First-principles data

According to HSE06 ΔSCF on r²SCAN geometries, a Zr-for-Ga substitution (Zr<sub>Ga</sub>) in monoclinic IGZO (P2/m, #10) (Ga and Zn ordered in rows, charge +1, atom: O with 1 Ga at 1.90 Å, 1 Zr at 2.00 Å and 2 Zn at 2.00 to 2.44 Å, 2.0 Å from the defect) (remark: such values missed their lab check) has a core-level O 1s binding-energy shift (relative to the same site in the perfect crystal) of 0.50 eV and a core-level O 1s binding-energy shift (relative to the mean over O's sites in the perfect crystal) of 0.77 eV.